[PBEsol ΔSCF on r2SCAN geometries] rutile TiO2 (P42/mnm), Al on Ti's site next to interstitial H, charge 0, atom: Al with 6 O at 1.87 to 1.96 Å, part of the defect (remark: such values missed their lab check, which had only other elements): Al 2p BE shift referenced to the aluminum-on-titanium defect with charge -1 = 0.04 eV
[PBEsol ΔSCF on r2SCAN geometries] C (No. 227), substitutional As next to substitutional Al, charge +2, atom: Al with 9 C at 1.79 to 2.18 Å and 1 As at 2.23 Å, part of the defect (remark: such values missed their lab check, which had only other elements; one k-point can split like atoms by about 0.3 eV; less sure, as charge may have moved towards the hole): Al 2p BE shift referenced to the aluminum-on-carbon defect with charge -1 = 5.96 eV
[HSE06 ΔSCF] a-Al2O3/a-In3GaZn2O8 stack, Al atom (bonded to 5 O at 1.85 to 1.91 Å; 2.4 Å from the defect's centre; 0.7 Å into the amorphous Al2O3 from the interface) at an O vacancy (charge +2; 0.4 Å into the amorphous Al2O3 from the interface) in a stack (remark: atoms' shifts narrowly missed their lab check; one small model of the interface; includes a wider rearrangement of the stack; the frozen core made Al's shifts 12% off in test molecules): Al 2p binding energy shift relative to the average inside the defect-free amorphous Al2O3 = 0.97 eV
[HSE06 ΔSCF on r2SCAN geometries] rhombohedral LaAlO3 (No. 167), Sr at the La position, charge -1, atom: Al with 6 O at 1.89 to 1.92 Å, 3.3 Å from the defect (remark: such values missed their lab check, which had only other elements): binding-energy shift of the Al 2p photoemission peak from its position in the defect-free material = -0.10 eV
[PBEsol ΔSCF on r2SCAN geometries] hexagonal La2O3, N at the O position next to Al at the La position, charge -1, on the O site with 4 La at 2.37 to 2.45 Å, atom: Al with 3 O at 1.82 to 1.85 Å, 1 N at 1.86 Å and 1 La at 3.20 Å, part of the defect (remark: such values missed their lab check, which had only other elements): Al 2p BE shift referenced to the aluminum-on-lanthanum defect with charge 0 = -0.50 eV
[PBEsol ΔSCF on HSE06 geometries] Al0.25Ga0.75N(0001)–Al2O3 interface structure, Al atom (bonded to 4 N at 1.89 to 1.92 Å; 3.7 Å from the defect's centre; 4.1 Å into the Al0.25Ga0.75N from the interface at the N face (000-1) of Al0.25Ga0.75N) at interstitial H (charge +1; 5.4 Å into the Al0.25Ga0.75N from the interface at the N face (000-1) of Al0.25Ga0.75N) in a stack (remark: atoms' shifts narrowly missed their lab check; one small model of the interface; the glass has partly ordered; the frozen core made Al's shifts 12% off in test molecules): Al 2p binding energy shift with respect to the same atom without the defect = 0.38 eV, ΔE_B^initial(Al 2p) vs. the same atom without the defect = 0.38 eV, final-state term of ΔE_B(Al 2p) relative to the same atom in the defect-free model = 0.00 eV
[r2SCAN ΔSCF on HSE06 geometries] a-Al2O3/a-InGa3Zn2O8 stack, Al atom (bonded to 4 O at 1.74 to 1.81 Å; 2.2 Å from the defect's centre; 0.2 Å into the amorphous InGa3Zn2O8 from the interface) at an O vacancy (charge +2; 0.2 Å into the amorphous InGa3Zn2O8 from the interface) in a stack (remark: atoms' shifts narrowly missed their lab check; one small model of the interface; includes a wider rearrangement of the stack; the frozen core made Al's shifts 12% off in test molecules; includes this model's interface dipole): Al 2p binding energy shift relative to the average inside the defect-free amorphous Al2O3 = 0.26 eV
[r2SCAN ΔSCF on HSE06 geometries] GaN(0001)–Al2O3 interface structure, Al atom (bonded to 4 O at 1.75 to 1.89 Å; 2.4 Å from the defect's centre; 2.2 Å into the amorphous Al2O3 from the interface at the Ga face (0001) of GaN) at an O vacancy with added H (charge +1; 0.7 Å into the amorphous Al2O3 from the interface at the Ga face (0001) of GaN) in a stack (remark: atoms' shifts narrowly missed their lab check; one small model of the interface; the glass has partly ordered; the frozen core made Al's shifts 12% off in test molecules): Al 2p binding energy shift relative to the average inside the defect-free amorphous Al2O3 = 0.65 eV
[PBEsol ΔSCF on r2SCAN geometries] HfZrO4 (Pc), Al on Zr's site next to Ti on Hf's site, polar orthorhombic phase, Hf and Zr in alternate (001) planes, charge -1, atom: Al with 6 O at 1.91 to 2.10 Å, part of the defect (remark: such values missed their lab check, which had only other elements): Al 2p BE shift referenced to the aluminum-on-hafnium defect with charge -1 = -0.07 eV